DFT-r2SCAN predicts that NaBC5 (space group P-6m2) has an ion-clamped dielectric constant (r²SCAN) of 11.17. r2SCAN+U predicts that ZnCoFeO4 (space group Imma) has a mean atomic volume of 10.6 A^3/atom.